Simulation summary

1. rhombohedral Ca2Pd3Ag (R-3m, #166), yttrium substitutional on calcium (Y(Ca)), 25% Y: HSE06 hybrid DFT mean density of states in a window of roughly ±0.4 eV centred on E_F 0.305 states/eV per atom
2. TiSnSe2Te2 (P2/m), neutral Sn-on-Ti antisite, 24-atom cell: r2SCAN+D3(BJ) mean density of states in a window of roughly ±0.4 eV centred on E_F 0.363 states/eV per atom
3. orthorhombic KH2MnPO5 (Pmn2_1, #31), (100) surface, 5.7 Å film: r2SCAN meta-GGA (remark: not the ground state) valence band maximum below the vacuum level 4.48 eV
4. Rb2IrClBr5 (I4mm): r2SCAN meta-GGA mean density of states in a window of roughly ±0.4 eV centred on E_F 0.548 states/eV per atom, spin polarization near the Fermi level -53.73 %, max. atomic spin moment m_s 0.601 μB